Computed values

crystal  symmetry  theory  volume-normalized absorption cross section of a small nanosphere in water (400–700 nm) [μm²/μm³]  volume-normalized absorption cross section of a small nanosphere in water (700–1350 nm) [μm²/μm³]
Al4ZnMg  Pmmm  r2SCAN meta-GGA  3.9  1.2
IrVTi2  P4/mmm  r2SCAN meta-GGA  11  3.8
MgYSi2  Pnma  r2SCAN meta-GGA  12  5.2
Ag5Cu  Cm  r2SCAN meta-GGA  36  0.69
Ti2MoGa  P4/mmm  r2SCAN meta-GGA  9.6  4.1
Ru3Er2Si5  Ibam  r2SCAN meta-GGA  11  4.8
InTiPd2  P4/mmm  r2SCAN meta-GGA  15  4.8
MgAuZnGa  R3m  r2SCAN meta-GGA  17  4.3